First-principles data

A V_Ge⁰ center (next to 8 Ge, 2 Nb, 1 Si and 3 Ti) in Ti3NbGe5Si3 (space group P2, no. 3) (supercell of 36 atoms) was studied in HSE06, where its DOS within ~0.4 eV of EF equals 0.309 states/eV per atom.
Within HSE03, the Nb-Ir-Ni compound NbIrNi4 (space group F-43m, no. 216) is found to have a DOS within ~0.4 eV of EF of 0.720 states/eV per atom.
Within r2SCAN+SOC, the Mg-La-Zn-In compound MgLa2Zn4In3 (space group C222, no. 21) is found to have a DOS within ~0.4 eV of EF of 0.363 states/eV per atom.
Within HSE12s, a Ti_Ge⁰ center in titanium platinum germanide Ti6PtGe2 (space group P-62m, no. 189) (supercell of 27 atoms) is found to have a DOS within ~0.4 eV of EF of 0.732 states/eV per atom.
Within LDA, ordered Sc3In0.5Ga0.5 (space group P4/mmm, no. 123) is found to have a DOS within ~0.4 eV of EF of 1.395 states/eV per atom.
A neutral Zr vacancy in ScHf2ZrN4 (space group P2/m) (32-atom cell) was studied in optB88-vdW, where its DOS within ~0.4 eV of EF equals 0.236 states/eV per atom.
Within LDA, the rubidium vanadium selenide RbVSe2 (space group Fddd, no. 70) is found to have a DOS within ~0.4 eV of EF of 0.595 states/eV per atom, a spin polarisation in the vicinity of the Fermi level of -10.32 % and a highest spin moment of any atom of 0.569 Bohr magnetons.
A C_i⁰ center in Ti-Ta-Cu compound TiTaCu (space group P4/nmm, no. 129) (supercell of 24 atoms) was studied in HSE06, where its DOS within ~0.4 eV of EF equals 0.633 states/eV per atom.
A Sn_In center (11-fold site) in Pd-In compound PdIn2 (space group C2/m, no. 12) (1-in-24 replacement) was studied in PBEsol, where its DOS within ~0.4 eV of EF equals 0.371 states/eV per atom.
Within rev-vdW-DF2, the yttrium iridium germanide YIrGe (space group Pnma, no. 62) is found to have a DOS within ~0.4 eV of EF of 0.428 states/eV per atom.
Within PBEsol, a Cl_Te center in a sheet of Sc2PTe2 (12.5% Cl doping) is found to have a DOS within ~0.4 eV of EF of 0.436 states/eV per atom.
Within HSE06, a V_Zr⁰ center in Zr2RhNiCu2In2 (space group P-4m2, no. 115) (supercell of 32 atoms) is found to have a DOS within ~0.4 eV of EF of 0.474 states/eV per atom.
A Mo_Se⁰ center (site 2 of 7) in TiMo3Se7Te (space group P1, no. 1) (supercell of 24 atoms) was studied in SOGGA11 (remark: doubtful: the cells may differ in a second way, such as a distortion that only some of them made, so their differences needn't come from the stated change), where its DOS within ~0.4 eV of EF equals 0.312 states/eV per atom.
Within MVS, a N_S center (site 1 of 2) in Y4SiSeS2 (space group P2/m, no. 10) (12.5% N doping) is found to have a DOS within ~0.4 eV of EF of 0.285 states/eV per atom.
the lanthanum gold silver germanide La2Au4AgGe3 (space group P-4m2, no. 115) was studied in r2SCAN+rVV10+SOC, where its DOS within ~0.4 eV of EF equals 0.405 states/eV per atom.
Within r2SCAN, the Zr-Ag-Zn compound ZrAgZn2 (space group Cmcm, no. 63) is found to have a DOS within ~0.4 eV of EF of 0.474 states/eV per atom.
Within HSEsol, a V_Sr⁰ center (site 1 of 2) in strontium scandium titanium oxide Sr3ScTi2O9 (space group P-3m1, no. 164) (supercell of 30 atoms) is found to have a DOS within ~0.4 eV of EF of 0.423 states/eV per atom.
Within HISS, a V_Rh⁰ center in Ca-Y-Rh compound CaYRh2 (space group P4/mmm, no. 123) (supercell of 32 atoms) is found to have a DOS within ~0.4 eV of EF of 0.280 states/eV per atom.
the tantalum carbide Ta3C2 (space group R-3m, no. 166) was studied in r2SCAN, where its DOS within ~0.4 eV of EF equals 0.314 states/eV per atom.
Within PBEsol, a Ga_V center (site 3 of 3) in vanadium tin oxide V3SnO8 (space group P1, no. 1) (1-in-9 replacement) (remark: doubtful: it relaxed to a cell whose proportions differ from the given one's by over 8%) is found to have a DOS within ~0.4 eV of EF of 0.342 states/eV per atom, a spin polarisation in the vicinity of the Fermi level of 74.60 %, a total magnetic moment per cell of 7 Bohr magnetons and a highest spin moment of any atom of 0.994 Bohr magnetons.
Within MS-PBEl, the Ba-Mg-La compound BaMg3La2 (space group P4/mmm, no. 123) is found to have a DOS within ~0.4 eV of EF of 0.991 states/eV per atom.
Pb substituting for Mg (next to 8 Pt and 4 Zn) in Mg3Pt4Zn (space group C2/m) (1 in 12) was studied in r2SCAN+rVV10+SOC (remark: doubtful), where its DOS within ~0.4 eV of EF equals 0.236 states/eV per atom.
V3SiC (space group Cmcm) was studied in r2SCAN, where its DOS within ~0.4 eV of EF equals 0.586 states/eV per atom.
Within r2SCAN, Ag substituting for Pt in PtPdF5 (space group C2/c) (1 in 4) is found to have a DOS within ~0.4 eV of EF of 0.304 states/eV per atom.